Computed values

Q: What does MACE-MPA-0 (machine-learned potential) give for Zn5Pd (space group Amm2)?
A: The formation energy is -0.2 eV atom⁻¹.

Task: estimate the N12 result for a (001)-oriented Co4ZrGe6 surface (space group I-42m) (8.5 Å thin film) (remark: doubtful: it includes the strain energy of another functional's geometry).
Answer: surface energy 1.5 J m-2

Task: estimate the LDA result for the (010) surface of BaAg2Te2 (space group Pnma) (9.2 Å film) (remark: doubtful: it includes the strain energy of another functional's geometry).
Answer: surface energy 0.5 J m-2

Task: estimate the HSE06 result for neutral O in an interstitial position in ordered Cd0.25Zn0.75S0.75Se0.25 (space group Cm) (32-atom supercell).
Answer: maximum host-atom displacement 0.427 Å

Q: What does r2SCAN+D3(BJ) give for a Zr-on-vanadium substitution in VTiCl6 (space group C2/m) (1 of 4 replaced)?
A: The unit-cell edge length a is 6.178 Å, the b lattice parameter is 10.71 Å, the lattice parameter c is 5.903 Å, the mean dopant-site bond length (CN = 6) is 2.484 Å and the volume change per atom is 1.708 %.

Q: What does r²SCAN give for I substituting for Br in Cs3RbBr4 (space group Im-3m) (1 in 16)?
A: The calculated largest energy gap near the Fermi level is 4.755 eV and the calculated energy separation between the highest filled and lowest empty states is 4.755 eV.

Task: estimate the HSE03 result for MnHf2O3 (space group P-62c).
Answer: net magnetic moment μ 0.5 μ_B/atom

Task: estimate the r²SCAN result for a (100)-oriented NiCuO2 surface (space group C2/m) (7.2 Å thin film) (remark: doubtful).
Answer: net magnetic moment μ 0.2 μ_B/atom

Task: estimate the PBE0 result for KInCl3 (space group R3).
Answer: elastic stiffness coefficient c13 12.25 GPa, elastic stiffness coefficient c33 16.92 GPa, elastic stiffness coefficient c44 7.34 GPa and Poisson's ratio (Hill) 0.341

Task: estimate the r2SCAN+rVV10 result for the neutral vanadium vacancy in VZr2Hf3N6 (space group P4mm) (48-atom supercell) (remark: not the ground state).
Answer: electronic DOS in a window of about ±0.4 eV centered on the Fermi energy 0.258 states/eV per atom, spin polarisation in the vicinity of the Fermi level 4.43 %, total magnetization of the cell 5.596 μB and maximum local spin moment 1.831 μB

Task: estimate the PBEsol result for a neutral Nb antisite on the Ti site in NbTiSi2As2 (space group P4mm) (24-atom supercell).
Answer: electronic DOS in a window of about ±0.4 eV centered on the Fermi energy 0.280 states/eV per atom

Task: estimate the HSE06 result for the neutral F self-interstitial in SrGeF6 (space group R-3) (32-atom supercell).
Answer: calculated largest energy gap near the Fermi level 4.819 eV, calculated energy separation between the highest filled and lowest empty states 3.637 eV, total magnetization of the cell 1 μB and maximum local spin moment 0.733 μB

Q: What does PBEsol give for the (11-20) surface of Co2NiAl3 (space group P3m1) (8.1 Å film)?
A: The work function φ is 4.3 eV.

Task: estimate the r2SCAN+D3(BJ) result for Rh substituting for Ga in Ga2S2Te (space group I41md) (1 in 16) (remark: doubtful: it includes the strain energy of another functional's geometry).
Answer: ΔE_sub 2.4 eV

Q: What does HSE06 give for a film, in (0001) orientation, of In3Zr3Sc (around 12 Å in thickness, indices relative to the ordered structure's axes, outermost In exchanged for Al)?
A: The calculated E_gap is 0.0 eV.

Task: estimate the HISS result for AlTa4C3 (space group P6_3/mmc).
Answer: electronic DOS in a window of about ±0.4 eV centered on the Fermi energy 0.266 states/eV per atom

Q: What does LDA give for Sn2BaTe3 (space group P-1)?
A: The calculated minimum direct band gap is 0.771 eV.

Q: What does r²SCAN give for Pb2ScTaO6 (space group Pmm2)?
A: The unit-cell edge length a is 4.025 Å, the b lattice parameter is 8.141 Å and the lattice parameter c is 4.216 Å.

Task: estimate the HSE06 result for a film, in (100) orientation, of InAg5Sr (roughly 7 Å in thickness, outermost Ag sites occupied by Li).
Answer: work function φ 2.8 eV

Q: What does rVV10 give for an atomically thin sheet of ordered InSbSe1.5Te1.5 (space group C2/m) (1-layer-thick film)?
A: The formation energy is -0.2 eV atom⁻¹.

Task: estimate the r2SCAN+rVV10 result for ordered Zr0.75Ti0.25NiGe (space group P-43m).
Answer: formation energy -0.8 eV atom⁻¹

Q: What does PBEsol give for Cu3Se2Cl2 (space group I2_13)?
A: The atomic volume is 22 Å3/atom.

Q: What does rev-vdW-DF2 give for an atomically thin sheet of ordered Sn0.5Ge0.5SSe (space group P2_1/m) (1-layer-thick film) (remark: doubtful)?
A: The electron affinity χ is 5.8 eV.

Task: estimate the r2SCAN+SOC result for a neutral Pd-on-Sc antisite (12-fold site) in Sc5Pd2Au (space group I4/mcm) (32-atom cell).
Answer: electronic DOS in a window of about ±0.4 eV centered on the Fermi energy 0.954 states/eV per atom

Q: What does LDA give for S substituting for P (next to 2 Ga and 2 In) in In3Ga5P2Sb6 (space group Pmm2) (1 in 4) (remark: doubtful: it includes the strain energy of another functional's geometry)?
A: The ΔE_sub is -0.4 eV.

Q: What does r2SCANh give for WNa3O3F3 (space group R3)?
A: The atomic volume is 13 Å3/atom.

Q: What does Hartree-Fock give for a Fe-on-Hf substitution in tetragonal HfO2 (dopant: Fe, 12.5%)?
A: The total magnetization of the cell is 4 μB and the maximum local spin moment is 4.370 μB.

Q: What does r2SCAN+SOC give for a Zn-on-Mg substitution in PtMgBa2O6 (space group Fm-3m) (1 of 4 replaced)?
A: The electronic DOS in a window of about ±0.4 eV centered on the Fermi energy is 0.553 states/eV per atom.

Task: estimate the r²SCAN result for NiCu3Ba2P8 (space group P-4m2).
Answer: atomic volume 18 Å3/atom

Task: estimate the r2SCAN+D3(BJ)-ATM result for BaCaCuO3 (space group C2/m).
Answer: electronic DOS in a window of about ±0.4 eV centered on the Fermi energy 0.123 states/eV per atom

Q: What does TM give for the neutral La vacancy in Al4Nb2La (space group I4/mmm) (28-atom supercell)?
A: The electronic DOS in a window of about ±0.4 eV centered on the Fermi energy is 0.698 states/eV per atom.

Q: What does OFR2 give for substitutional Al in gray tin (Sn) (dopant: Al, 3.12%) (remark: doubtful)?
A: The electronic DOS in a window of about ±0.4 eV centered on the Fermi energy is 0.160 states/eV per atom.